Calculations on the (11-20) surface of PbSnSSe [R3m] (8.4 Å film) with vdW-DF-cx (remark: doubtful: it includes the strain energy of another functional's geometry) yield a surface energy per unit area of 0.4 J/m². With PBE0@PBE, we obtain for Bi3SbSe3Te3 [Pm] a computed band gap of 1.3 eV. Calculations on Ga2In2Se3Te [Pm] with PET-MAD-S 1.6+D3(BJ) (machine-learned potential) (remark: without LO-TO splitting) yield a highest-frequency Γ mode without LO–TO splitting of 259 cm^-1. With PBEsol, we obtain for Ta3Pb intermetallic [Pm-3n] a volumetric mass density of 16.63 g/cc, a mean NN distance of 2.734 angstrom, a lattice parameter along the a axis of 5.311 angstrom and a mean interatomic distance between lead and its 12 nearest neighbouring atoms of 2.969 angstrom. Calculations on InAlS3 [Cc] with r2SCAN yield a V/N of 25 A^3/atom. With SevenNet-0 (machine-learned potential), we obtain for an Ag2KAsO4(1 0 0) slab [I-42m] (5.9 Å film) a surface energy per unit area of 0.3 J/m². Calculations on a nanosheet of MoSeTe [R3m] (2 layers) with PBE+D3(BJ) (remark: doubtful) yield a VBM depth below vacuum of 4.1 eV. Calculations on cubic perovskite barium zirconate with HSE06@PBE yield a computed band gap of 5.1 eV. In the lab, it shows a band gap of 5.3 eV (cubic perovskite). With PBEsol, we obtain for a neutral vacancy on the O sublattice (site 2 of 5) in yttrium hafnium titanium oxide Y2HfTiO7 [Cm] (33-atom cell, from the pure elements) a defect formation enthalpy ΔH_f of 6.4 eV. With PBEsol, we obtain for a (0 0 1) slab of CoCu5 intermetallic [P2/m] (18.5 Å film) a net magnetization of 0.2 Bohr magnetons per atom. With LDA, we obtain for the strontium calcium telluride SrCaTe2 [P4/mmm] a computed band gap of 1.6 eV. Calculations on GaIn5PSb4As [Cm] with WC yield an E_f of -0.1 eV per atom. Calculations on neutral H at an interstitial site in TiNbCo4 intermetallic [F-43m] (24-atom cell) with PBE yield a maximum atomic displacement in the host lattice of 0.109 angstrom. Calculations on substitutional Zn on the Ga site (site 1 of 3) in indium gallium yttrium nitride InGa6YN8 [P-42m] (1 in 12) with PBE (remark: doubtful) yield a net spin magnetization integrated over the cell of 0.333 Bohr magnetons and a maximum spin magnetic moment on a single atom of 0.059 Bohr magnetons. With PBEsol, we obtain for a (1 0 0) slab of iron gallium nitride Fe2GaN [P21] (12.2 Å film) a surface energy per unit area of 1.0 J/m². Calculations on a nanosheet of orthorhombic antimony selenide [Pnma] (2 layers) with TPSS yield an orientationally averaged effective hole mass (harmonic average) of 0.666 m_0.